DFT results

- adsorbed CHC on Co/Si-terminated CoSi(100): rev-vdW-DF2 (remark: this method missed its lab check) formation energy ΔEf with respect to gaseous CH4 and H2 3.26 eV
- α-cristobalite SiO2(101) slab with 4.9 single Si–OH groups per square nanometer of surface, reaction O-H* + SiH2(NHtBu)2 → O-SiH(NHtBu)2* + H2 (first ligand exchange), 1.63 nm² cell: rev-vdW-DF2//r2SCAN+rVV10 (remark: r2SCAN+rVV10 missed its lab check on barriers) barrier height ΔE‡ referenced to the adsorbed reactant state 1.47 eV, transition-state energy relative to the separated reactants 0.32 eV, reverse barrier height measured from the adsorbed product state 2.36 eV, overall Ea (max. rise from any state to a later state, incl. desorption) 1.47 eV
- phosphosilicate glass (P/Si molar ratio 0.125, simulated as Si32P4O74), reaction P-O + NH3 → P-NH2 + H-O of one molecule with one P-O bond, at one 1.58 Å bond picked for a low transition state, with the attacked P bonded to 4 O, and the leaving O to 2 P at an angle of 132° to the bond: r2SCAN+rVV10 (remark: barely checked against measurements; the glass is a bond-switching model; other bonds change too; probably about 0.2 eV too low, to judge by coupled cluster on molecules; includes the molecule's move from another atom, where it may react more easily) barrier height from the molecule's lowest-energy configuration adjacent to the bond 2.03 eV
- hydroxylated m-ZrO2 (-111) surface, bridging OH density 4.5 nm⁻², 1.33 nm² cell: r2SCAN+rVV10 highest occupied energy level in the top half of the slab with respect to vacuum -6.50 eV, CBM of the slab's upper half vs. vacuum -2.13 eV
- H interstitial in amorphous In-Ga-Zn-O (In:Ga:Zn = 2:1:3), 162-atom sample no. 6: HSE06 (remark: a learned potential made the glass; not checked against measurements; the RPA puts such levels lower in energy) +1/-1 charge-state transition level measured downward from the CBM (each charge at its preferred site, non-hydride configurations excluded at -1) -1.18 eV
- wurtzite Al0.75Sc0.25N with 16.7% Ga on the cation sublattice, (0001) film at -2% biaxial strain, one quasi-random Al28Sc12Ga8N48 cell, single domain: r2SCAN+rVV10 (remark: not checked against measurements) C11 347 GPa, C12 166 GPa, C13 132 GPa, C33 311 GPa, C44 87 GPa
- a stack of amorphous Al2O3 between TaN(001) electrodes, interface 2: PBEsol (remark: one small model of the interface; the same calculation in HSE06 failed its lab check on electron barriers) hole barrier height from the Fermi level to the oxide VBM 3.31 eV
- amorphous indium gallium oxide with an atomic In:Ga ratio of 3:1, In atom (bonded to 5 O; to 6 O without the defect; 2.40 Å from the defect) at interstitial H (charge +1; as a hydroxyl; nearest metals In at 2.4 Å, Ga at 2.7 Å, In at 2.7 Å, In at 2.8 Å and In at 2.9 Å): HSE06 on r2SCAN geometries (remark: such values missed their lab check, which had only other elements; a learned potential made the glass) ¹¹⁵In quadrupole coupling C_Q (eQV_zz/h) -179 MHz
- Cu (space group Fm-3m), B step edge (close-packed, triangular microfacet) on the (111) face, unreconstructed, one layer high, from the vicinal (553) surface with terraces 9.5 Å wide, for the Cu atom with 7 neighbours within 3.03 Å: PBEsol atomic shift from the bulk-truncated position perpendicular to the vicinal plane (positive toward the vacuum) -0.12 angstrom, mean bond strain with respect to the bulk crystal -1.8 %, mean energy of the filled d states (EF set to zero) -2.43 eV
- GaN (space group P63mc), N vacancy at the threading edge (a-type) dislocation, Burgers vector 1/3⟨11-20⟩, line along [0001], glide plane (1-100), core structure: 5/7 ring, one defect per 10.4 Å of line: dielectric-dependent r2SCAN hybrid on r2SCAN geometries (remark: the same calculation in r2SCAN missed its lab check in Si) binding energy to the dislocation in charge state +1 (positive = attractive) 2.75 eV
- AlN(10-10), with one OH on each top Al and one H on each top N, after replacing 4.3 OH per nm² by Cl, 0.93 nm² cell: HSE06//r2SCAN+rVV10 (remark: the starting surface has a lower form) highest occupied energy level in the top half of the slab with respect to vacuum -8.05 eV, CBM of the slab's upper half vs. vacuum -2.21 eV
- Mo (space group Im-3m), freestanding 3-nm-thick (100)-oriented thin film, 19 atomic layers, 300 K, current along [001]: PBEsol on rescaled r2SCAN geometries (remark: not checked against measurements) width-normalized ballistic conductance 30.6 G₀/nm, ballistic conductance per unit cross-sectional area 0.797 ×10¹⁵ S/m², ballistic conductance per unit area relative to bulk 0.607, conductivity relative to bulk at the same constant relaxation time 0.404